First-principles data

Q: What does MACE-MPA-0 (machine-learned potential) give for NbTaAsP in Imm2?
A: The bulk modulus is 201 GPa.

Task: estimate the GGA-PBE result for In2GaAlAs4 in Pmm2.
Answer: bulk modulus 54 GPa

Q: What does PET-OMat-S (machine-learned potential) give for Ga5As4Sb in Imm2?
A: The bulk modulus is 55 GPa.

Q: What does GGA-PBEsol give for W2P3N in Cm?
A: The bulk modulus is 196 GPa.